{"formula": "monoclinic HfO2", "sg": "P21/c", "case": "Sn on Hf's site next to interstitial N, charge -1, on the O site with 3 Hf at 2.04 to 2.14 Å, atom: Sn with 1 N at 2.06 Å and 6 O at 2.07 to 2.29 Å, part of the defect", "xc": "r2SCAN ΔSCF", "remark": "such values missed their lab check, which had only other elements", "ΔE_B(Sn 3d) relative to Sn_Hf (q = 0) [eV]": -0.39, "initial-state contribution to the Sn 3d core-level shift relative to substitutional Sn on the Hf site in charge state 0 [eV]": -0.26, "Sn 3d XPS shift due to final-state effects (referenced to tin substituting for hafnium in the 0 charge state) [eV]": -0.13}
{"formula": "Pca2₁ Hf0.5Zr0.5O2 with Al on 12.5% and W on 6.25% of the cation sites", "case": "fully relaxed Hf13Zr13Al4W2O64 supercell, one special quasi-random structure", "xc": "LDA", "remark": "not checked against measurements; uncertain, as one strain is very soft", "VRH bulk modulus [GPa]": 178, "Hill-averaged shear modulus [GPa]": 94}
{"formula": "Si-I", "case": "C-Ga pair (C_i–Ga_Si), charge 0, spin 1/2, about C2v symmetry, nucleus: Ga with 1 C at 1.92 Å and 2 Si at 2.32 Å, part of the defect, 1.92 Å from the atom with the most spin", "xc": "HSE", "N↑ − N↓ in the atom's Voronoi cell [electrons]": -0.004, "PAW-sphere s spin population of the atom [electrons]": -0.007, "net p-electron spin within the atom's projector augmented-wave sphere [electrons]": -0.015, "d-projected spin magnetization within the atom's PAW sphere [electrons]": 0.028}
{"formula": "CH2* → CH* + H* on Al/Ni-terminated NiAl(110)", "xc": "RPBE//rev-vdW-DF2", "transition-state energy relative to the adsorbed reactant [eV]": 0.30}
{"formula": "OH-terminated amorphous TiO2 (4.1 OH nm⁻²)", "case": "MoF6 adsorbed, A = 1.46 nm² per cell", "xc": "transition-state theory on rev-vdW-DF2//r2SCAN+rVV10", "remark": "not checked against measurements; one patch of a glass that a learned potential made", "lg(k_des/s⁻¹), molecular desorption, T = 150 °C": 12.3}
{"formula": "Ru(0001)-(2×2) with 0.25 ML of O in hcp sites", "case": "O atom (in C9H9O3Ru; bonded to C, and to Ru of the surface; one of 2 alike) of the adsorbed product of the step Ru(dmbd)(CO)3 → C9H9O3Ru* + H* (Ru(dmbd)(CO)3 dissociates at a C-H bond of one of the diene's methyls; dmbd = 2,3-dimethylbutadiene), adsorbate coverage of 0.99 per nm²", "xc": "RPBE ΔSCF on r2SCAN+rVV10 geometries", "remark": "not checked against measurements; the product may have lower forms", "O 1s XPS chemical shift with respect to O bound to C in gas-phase Ru(DMBD)(CO)3, aligned to the vacuum level by adding the adsorbate-free surface's work function [eV]": -2.98}
{"formula": "beta-Si3N4", "sg": "P63/m, #176", "case": "O on the N site, N site type: 3 × Si at mean 1.74 Å, spin polarization 1 μB at q = -2 and 0 μB at q = -3, metastable minimum used for q = -2", "xc": "DD-r2SCAN", "remark": "it has rearranged away from the named sites; one charge is never the lowest (negative U); such values missed their lab check", "vertical emission energy for radiative capture of an electron by the defect in charge state -2 [eV]": 1.67, "E_opt (vertical), electron photoionization to the conduction band from charge -3 [eV]": 3.68, "vertical PL energy, valence band hole captured by the defect at q = -3 [eV]": 3.27, "vertical photoionization energy for hole emission from charge state -2 [eV]": 5.28}
{"formula": "gas-phase reaction ZrI(OMe)3 → ZrI(OMe)2 + OMe", "xc": "PBE0-D3(BJ)", "r(Zr-O), leaving ligand, reactant geometry [angstrom]": 1.902, "total Wiberg-Mayer bond order to the dissociating ligand": 1.03, "relaxed force constant of the breaking bond [N/m]": 407, "net Bader charge on the leaving group in the reactant [e]": -0.62, "unrelaxed electronic dissociation energy [kJ/mol]": 501}
{"formula": "W", "sg": "Pm-3n, #223", "case": "slip by [100] on (011), cut between adjacent atomic planes with a spacing of 0.89 Å", "xc": "PBEsol on r2SCAN geometries", "remark": "not checked against measurements", "unstable stacking fault energy γ_usf with in-plane relaxation also allowed [mJ/m²]": 2539}
{"formula": "the gas-phase abstraction GeCl4 + CH3 → GeCl3 + CH3Cl", "xc": "transition-state theory with Eckart tunneling on r2SCAN-D4//ωB97X-D3(BJ)", "log₁₀[k_∞(100 °C)/(cm³ molec⁻¹ s⁻¹)]": -19.7, "log₁₀[k_∞(200 °C)/(cm³ molec⁻¹ s⁻¹)]": -18.2, "log₁₀[k_∞(300 °C)/(cm³ molec⁻¹ s⁻¹)]": -17.2, "log₁₀[k_∞(400 °C)/(cm³ molec⁻¹ s⁻¹)]": -16.5}
{"formula": "initially bare ZrO2(-111) (monoclinic phase) + 10.5 HF/nm² adsorbed", "case": "surface area of 1.33 nm² per cell", "xc": "r2SCAN+rVV10", "remark": "a rebuilt layer, which a real surface needn't reach", "E_vac(modified) − E_vac(unmodified), each relative to the potential deep in the slab [eV]": 0.18}
{"formula": "cassiterite (SnO2)", "case": "O self-interstitial, q = 0", "xc": "r²SCAN", "remark": "such values missed their lab check", "initial-state O 1s core-level shift ΔE_B with respect to the perfect crystal for the atom at 0.0 Å from the defect centre [eV]": 1.37, "initial-state O 1s core-level shift ΔE_B with respect to the perfect crystal for the atom at 1.5 Å from the defect centre [eV]": 1.39, "initial-state O 1s core-level shift ΔE_B with respect to the perfect crystal for the atom at 2.5 Å from the defect centre [eV]": -0.12, "initial-state O 1s core-level shift ΔE_B with respect to the perfect crystal for the atom at 2.6 Å from the defect centre [eV]": -0.16, "initial-state O 1s core-level binding-energy shift relative to the perfect crystal (single atom 2.8 Å from the defect center, lower value of the 2 inequivalent sites at that distance) [eV]": -0.06, "initial-state O 1s core-level shift (CLS, binding-energy scale) from pristine bulk for one atom in the shell 2.8 Å from the defect center, higher in value of the shell's 2 site classes [eV]": 0.23}
{"formula": "aqueous-phase conversion of [Sn(OH)3(H2O)3]⁺ to [Sn(OH)4(H2O)2] with release of H⁺", "xc": "ωB97M-V/C-PCM//B3LYP-D4 with no outer waters and a literature proton hydration energy", "remark": "the same calculation in ωB97M-V/SMD missed its lab check", "negative base-10 logarithm of the acid dissociation constant at 25 °C": -3.4}
{"formula": "SiH3(NiPr2) adsorbed on bare Ta(110)", "case": "coverage 0.81 per nm², intact", "xc": "r2SCAN+rVV10", "remark": "at best metastable, as a reacted form is lower in r2SCAN+rVV10", "shortest bond from adsorbate Si to surface Ta [angstrom]": 2.62, "shortest bond from adsorbate N to surface Ta [angstrom]": 2.35, "shortest bond from adsorbate H to surface Ta [angstrom]": 1.87, "largest-magnitude change in Si-H bond length on adsorption (signed) [angstrom]": 0.206, "largest-magnitude change in Si-N bond length on adsorption (signed) [angstrom]": 0.175, "largest-magnitude change in C-N bond length on adsorption (signed) [angstrom]": 0.056}
{"formula": "bare Mo(110) slab", "case": "reaction EtOH → OEt* + H* (by O-H scission; EtOH = ethanol), 10 Pa gas pressure, 1.12 nm² cell", "xc": "transition-state theory on rev-vdW-DF2//r2SCAN+rVV10", "remark": "this method missed its lab check on sticking probabilities", "log10 of the net rate per site in s⁻¹ at 150 °C, ignoring competing reactions": 4.6, "log10 of the net rate per site in s⁻¹ at 250 °C, ignoring competing reactions": 4.5, "log10 of the net rate per site in s⁻¹ at 350 °C, ignoring competing reactions": 4.5, "log10 of the net rate per site in s⁻¹ at 450 °C, ignoring competing reactions": 4.5}
{"formula": "alpha-Al2O3", "sg": "R-3c, #167", "case": "H on the O site, q = +1", "xc": "r²SCAN", "H–Al distance to the 2 nearest Al neighbors [angstrom]": 1.90, "longitudinal force constant Φ_L(H–Al) for the 2 Al atoms nearest to H [eV/Å²]": -0.1, "distance from H to each of its 3rd to 4th closest Al neighbors [angstrom]": 2.16, "H–Al stretching force constant for the 3rd to 4th nearest Al atoms [eV/Å²]": -1.4}
{"formula": "Ti at an Mo site in a-MoN", "case": "mean value over the sites sampled", "xc": "r²SCAN", "remark": "not checked against measurements; a learned potential made the glass", "E_sub (vs. bulk Ti and bulk Mo) [eV]": -2.26}
{"formula": "dissociation of adsorbed Mo(NH)F4 into adsorbed Mo(NH)F3 and F on Mo/N-terminated β-Mo2N(001)", "xc": "optB88-vdW//rev-vdW-DF2", "remark": "the same calculation in rev-vdW-DF2 missed its lab check", "transition-state energy relative to the adsorbed reactant [eV]": 0.59}
{"formula": "ZnInGaO4", "sg": "R3m, #160", "case": "vacancy on In's site, modeled as ordered, q = -3 defects at 1E20/cm³, no phonon scattering by electrons or holes", "xc": "HSE06 (partly with r2SCAN force constants) + T-matrix and Boltzmann transport", "remark": "the same calculation in r2SCAN missed its lab check on dopants that give free carriers; the defect's scattering is probably a little low; the real, disordered material conducts heat much less well; a lower structure may have been missed; this charge state may not be the stable one", "lattice thermal conductivity perpendicular to the c axis at 300 K [W/(m·K)]": 18.3, "lattice thermal conductivity along the c axis at 300 K [W/(m·K)]": 15.0}
{"formula": "interstitial H in amorphous Ga-Zn oxide (Ga:Zn = 1:2)", "case": "156-atom sample no. 1, Fermi level at the conduction band minimum, against ½H2", "xc": "HSE", "remark": "a learned potential made the glass; the activation energy is too high, to judge by measurements", "combined formation (lowest) and long-range migration energy, E_f + E_b, in the +1 charge state [eV]": 0.80}
{"formula": "cubic GaAs", "case": "Fe interstitial, charge state +1, 3 unpaired electrons, free-carrier scattering neglected, defect concentration 1 × 10²⁰ cm⁻³", "xc": "r2SCAN + T-matrix and Boltzmann transport", "remark": "this method missed its lab check on dopants that give free carriers; the defect's scattering is probably a little low; leaves out scattering by the defect's spin or reorientation", "lattice thermal conductivity at 300 K with defect scattering from force-constant changes only (defect mass neglected) [W/(m·K)]": 24.6}
{"formula": "Al", "sg": "Fm-3m", "case": "Os on Al's site at the top of the slip by 1/6[11-2] on (111)", "xc": "r²SCAN", "d_NN(Os), site closest to fault plane [angstrom]": 2.654, "nearest-neighbor distance of Os far from the fault [angstrom]": 2.737, "ΔV_rel at a site remote from the fault plane [Å3]": -7.6}
{"formula": "OH-terminated amorphous SiO2 (4.1 OH nm⁻²)", "case": "reaction [C6H4N3]* + Mo(CO)6 → [C6H4N3]Mo(CO)5* + CO at a full inhibitor layer of benzotriazole (bound by benzotriazole + OH* → C6H4N3* + H2O; 2.1 per nm²), less one molecule per cell,, A = 1.45 nm² per cell", "xc": "optB88-vdW//r2SCAN+rVV10", "remark": "not checked against measurements; one patch of a glass that a learned potential made; the reference layer relaxed to a lower form; the slab has a lower form", "E(adsorbed products) − E(separated reactants) [eV]": 0.03, "net reaction energy with reactants and products at infinite separation [eV]": 0.30}
{"formula": "adsorbed SiCl3I on the Ru/Si-terminated (110) surface of CsCl-type RuSi", "xc": "optB88-vdW//rev-vdW-DF2", "remark": "the same calculation in rev-vdW-DF2 missed its lab check", "adsorption energy (negative values indicate binding) [eV]": -0.79, "ΔE_form (ref. HCl(g), SiH4(g), HI(g), H2(g)) [eV]": -3.88}